r²SCAN predicts that the Co_C defect in TaC [Fm-3m, #225] (remark: not checked against measurements) has a solution energy (against bulk Co and diamond) of 3.20 eV. r2SCAN+rVV10 predicts that pseudomorphic Ir on bare TiN(100) (2 monolayers) has a work function of 5.57 eV, a shortest distance from the first layer to substrate N of 2.01 Å, a Bader charge per atom of the first layer of -0.10 e, a magnitude of the top layer's Hirshfeld spin moment per atom of 0.98 μB and a top layer's d-band centre relative to the Fermi level of -1.91 eV. ωB97M-V without VV10//ωB97X-D3(BJ) predicts that gaseous Hf(NMe2)3(OH) (name: tris(dimethylamido)(hydroxo)hafnium) (remark: not checked against measurements) has a mean static electronic polarizability of 22.6 Å³. HSE gives wurtzite GaN alloyed with Zn and Sn at 8.33% and 8.33% of the cation sites, respectively (zero external stress, random alloy modelled by one Ga40Zn4Sn4N48 SQS) (remark: not checked against measurements) a lattice constant a of 3.219 Å and a lattice constant c of 5.222 Å. HSE gives an undercoordinated Si atom with two Si neighbours and one O neighbour near the interface of a La-doped HfO2/SiO2 stack on Si(001) (0.4 Å deep in Si, interface 4, bottom Si(001)/SiO2 interface) (remark: one site in one model) a net spin moment (charge state 0) of 1 μB, a length of the Si atom's shortest bond, to O (charge state 0) of 1.658 Å, an intrinsic atomic orbital (IAO) charge of the Si atom (charge state 0) of 0.54 e and a largest Hirshfeld spin of one atom, on Si (charge state 0) of 0.60 μB. r2SCAN-D4//ωB97X-D3(BJ) predicts that the gas-phase dissociative ionization e⁻ + CNMe → NMe + C⁺ + 2 e⁻ (parent molecule: methyl isocyanide) has a thermochemical threshold energy at 0 K of 20.12 eV. r2SCAN with a full core hole predicts that an O atom (neighbours In at 2.04 Å (which has 6 O), In at 2.07 Å (6 O), In at 2.12 Å (6 O)) in amorphous InGaO_x (In/Ga = 3/1) (melt-quench model no. 3, without defects, 1 eV smearing, energy calibration from the experimental ZnO peak position) (remark: such values missed their lab check; a learned potential made the glass) has an onset of the O K-edge absorption (where the cross-section reaches 0.25 Mb) of 531.29 eV, a centroid of the O K-edge absorption (over 528 to 548 eV) of 538.46 eV, a peak energy of the O K-edge absorption (1st of 4 peaks) of 533.6 eV, a peak energy of the O K-edge absorption (2nd of 4 peaks) of 535.3 eV, a peak energy of the O K-edge absorption (3rd of 4 peaks) of 538.1 eV and a peak energy of the O K-edge absorption (4th of 4 peaks) of 539.8 eV. GGA-PBEsol gives Cu at the coincidence interface of Al(111) with Al2-terminated α-Al2O3(0001) (one solute atom per 0.83 nm², with Al2O3 strained 2.8% and 2.8% to fit a 3:1 surface-cell match at 30° rotation) (remark: the same calculation in r2SCAN missed its lab check; an idealized interface, with no sites tried inside the Al2O3; the interface's composition is only metastable; the fracture surfaces are metastable; the conductor would break within itself first) a Rice-Wang change in the work of separation per solute atom (negative if embrittling) (solute on the Al fracture surface) of 0.10 eV. GGA-PBEsol gives polar orthorhombic (Pca21) ZrO2 with Y on 6.25% of the cation sites and compensating vacancies on 1.56% of the O sites ((001) film at 0% biaxial strain, one quasi-random Zr30Y2O63 cell, lowest unconstrained path found for polarization reversal in 32 formula units) (remark: not checked against measurements) a switching barrier of 27.7 meV per formula unit. r2SCAN+rVV10 gives lone Pt adatom on a suspended h-BN sheet, one layer thick, with a tetravacancy of one N and its three neighbours, its 6 edge atoms replaced by O (at the energy maximum along the penetration reaction coordinate) a deformation energy of the sheet of 0.03 eV. RPBE on rescaled r2SCAN geometries gives a free-standing 2.04 nm diameter [110] nanowire of Ag [Fm-3m] (55 atoms per repeat) (remark: this method missed its lab check on elements' work functions) a work function of 4.06 eV. LAK gives MgRh6As4 [P-6m2, #187] (crystal structure from r2SCAN) a product ρλ of resistivity and mean free path (constant mean free path, along a) of 23.2 ×10⁻¹⁶ Ω m², a product ρλ of resistivity and mean free path (constant mean free path, along c) of 21.7 ×10⁻¹⁶ Ω m² and a product ρλ of resistivity and mean free path (constant mean free path, from the conductivity's mean over directions) of 22.7 ×10⁻¹⁶ Ω m². r2SCAN+rVV10 predicts that Hf0.5Zr0.5O2:Gd (Pca2₁, 6.25% cation-site substitution, 1.56% of O sites vacant for charge balance) (fully relaxed, one Hf15Zr15Gd2O63 special quasirandom structure (SQS), single-domain, x_1 along the long axis and x_3 along P, with P referenced to fluorite) (remark: not checked against measurements) has an elastic constant C11 of 371 GPa, an elastic constant C22 of 380 GPa, an elastic constant C33 of 373 GPa, an elastic constant C23 of 124 GPa, an elastic constant C13 of 115 GPa and an elastic constant C12 of 148 GPa. RPBE + transition-state theory with r2SCAN vibrations gives the V_Ni defect in Al3Ni [Pnma, #62] (remark: the same calculation in r2SCAN missed its lab check on diffusion in compounds; a lower path may exist) a log10 of the defect's own diffusion coefficient in cm²/s at 300 °C (along a) of -20.8. TASK on r2SCAN geometries predicts that Ti-doped ZnO (P63mc, 2.08% of Zn sites substituted, 8.8×10²⁰ cm⁻³) (periodic dopants in the neutral charge state, lattice vectors of the r2SCAN-relaxed undoped host, spin-orbit effects omitted) (remark: not checked against measurements) has a mean energy of the lowest minority-spin Ti d level in the conduction band (above the valence band edge) of 3.98 eV, a bottom of the lowest minority-spin Ti d level in the conduction band (above the valence band edge) of 3.92 eV, a top of the lowest minority-spin Ti d level in the conduction band (above the valence band edge) of 4.08 eV, a filling of the lowest minority-spin Ti d level in the conduction band of 0.0 % and a share on Ti of the lowest minority-spin Ti d level in the conduction band of 76 %. r²SCAN predicts that Ag on the Co site at the Σ11 (113)[1-10] symmetric tilt grain boundary in fluorite CoSi2 (solute at its minimum-energy site, area per solute 0.94 nm²) has a shortest Ag-Si distance from the solute of 2.48 Å, a shortest Ag-Co distance from the solute of 2.70 Å and a Voronoi volume of the Ag solute of 15.5 Å³. BEEF-vdW on rev-vdW-DF2 geometries gives an ordered monolayer of the alcohol C4H10O (R-OH → RO* + H*, R = butyl, H* on a surface anion) on clean monoclinic HfO2(001) (2.53 molecules/nm², 2 per cell) (remark: this kind of calculation missed its lab check; such changes were mostly too negative) a change in work function on coating (the step in the vacuum level, with no band bending) of -1.10 eV. RPBE//rev-vdW-DF2 predicts that the reaction CH3N(CH2)CH3* → N(CH3)2* + CH2* on Al-terminated θ-CuAl2(001) (remark: not checked against measurements) has a reaction energy (each species adsorbed separately) of -0.82 eV. HSE predicts that diffusion of interstitial B in zincblende GaAs [F-43m, #216] (path: the lowest for long-range travel, charge +1) (remark: a rival form or path lies close; the same calculation in r2SCAN missed its lab check) has a lowest principal value of the saddle's elastic dipole less the ground state's orientation average (positive if it expands the crystal) of -6.1 eV, a middle principal value of the saddle's elastic dipole less the ground state's orientation average (positive if it expands the crystal) of 0.1 eV and a highest principal value of the saddle's elastic dipole less the ground state's orientation average (positive if it expands the crystal) of 8.3 eV. LDA gives cerium-doped tetragonal-phase HfO2 (P42/nmc), doping level 9.38% of cation sites (zero external stress, random alloy modelled by one Hf29Ce3O64 SQS) a shortest edge of the pseudocubic cell of 5.037 Å, a middle edge of the pseudocubic cell of 5.049 Å and a longest edge of the pseudocubic cell of 5.113 Å. LDA on r2SCAN+rVV10 geometries predicts that a free-standing (110) film of 6 cation layers cut from tetragonal (P42/nmc) Hf0.5Zr0.5O2 (indexed on a 3.6 × 3.6 × 5.2 Å cell, Hf and Zr in alternate planes, with 3 H2O taken up on each face per 26 Å² cell) (remark: the same calculation in r2SCAN+rVV10 missed its lab check) has a surface energy (mean of both faces, relative to the crystal and free H2O at 0 K) of -1.2 J/m² and an energy change from the bare film (per H2O taken up, negative if favorable) of -1.823 eV. PBEsol on r2SCAN geometries predicts that interstitial N (1.7 Å into the monoclinic HfO2(010) from the electrode's outer plane; nearest its centre are N at 0.0 Å, W at 2.0 Å and Hf at 2.1 Å) in a stack of W(110)–monoclinic HfO2(010)–W(110) junction with O added at an areal density of 5.6 nm⁻² (remark: atoms' shifts narrowly missed their lab check; one small model of the interface; atoms move off their sites) has an initial-state W 4f binding-energy shift caused by the defect (one atom 2.0 Å from the defect's centre) of 0.32 eV, an initial-state Hf 4f binding-energy shift caused by the defect (one atom 2.1 Å from the defect's centre) of -0.12 eV, an initial-state W 4f binding-energy shift caused by the defect (one atom 2.1 Å from the defect's centre) of -0.02 eV, an initial-state Hf 4f binding-energy shift caused by the defect (one atom 2.3 Å from the defect's centre) of -0.34 eV, an initial-state O 1s binding-energy shift caused by the defect (one atom 2.6 Å from the defect's centre, the lower in value of 2 sorts there) of -0.21 eV and an initial-state O 1s binding-energy shift caused by the defect (one atom 2.6 Å from the defect's centre, the higher in value of 2 sorts there) of -0.05 eV. r2SCAN+rVV10 predicts that Ta grown pseudomorphically on Ru(0001) (remark: this method missed its lab check on wetting) has an energy per atom to add monolayer 1 from the unstrained bulk metal (negative if it wets) of 0.26 eV, an energy per atom to add monolayer 2 from the unstrained bulk metal of 0.33 eV, an energy per atom to add monolayer 3 from the unstrained bulk metal of 0.48 eV, a change in surface energy from the first monolayer, against the bulk metal of 0.65 J/m², a binding energy per atom of the first monolayer against free atoms (positive if bound) of 8.05 eV and an energy per atom to bury the first monolayer under the substrate's top layer of -0.16 eV. r2SCAN+rVV10 predicts that a short-circuited RuO2(100)/Hf0.5Zr0.5O2(001)/RuO2(100) capacitor with a polar Pca2_1 film and O-terminated electrodes (8 cation planes thick, ordered alloy, rutile RuO2 strained to fit the film, abrupt single-domain model, polarization counted from cubic fluorite, polarized from bottom to top, with one O moved from the film's outermost layer into the electrode at the top interface, one per 79 Å², neutral cell, planes counted from the interface that the polarization points away from) (remark: not checked against measurements; the moved atom left the layer that it was put in; the defect is spread over several sites; the film became distorted at an interface) has a defect-induced band shift relative to the Fermi level in cation plane 7 of -0.27 eV and a defect-induced band shift relative to the Fermi level in cation plane 8 of -0.26 eV.